heavily Nb-doped ZnO (P6₃mc) at a doping level of 5.9×10²⁰ cm⁻³ (1.39% of Zn replaced), periodic array of neutral dopants, at the undoped r2SCAN lattice, site symmetry m | DFT (r2SCAN) (remark: not checked against measurements; another form is close in energy, and other methods may prefer it) | avg. NN bond length at the Nb atom 1.963 Å | smallest interatomic separation between Nb and its nearest neighbors (NN) 1.918 Å | d_max(Nb–NN) 2.026 Å | displacement of the Nb atom from its ideal lattice site 0.31 Å | total magnetization per dopant atom 1.02 μB | mean radius R_1 of the replaced atom's first coordination shell in the dopant-free host 1.973 Å